DFT results

Formula & Space group & Method & Volume [Å3/atom] \\
\hline
PtNiCuAl3 & P4mm & AM05 & 13.0 \\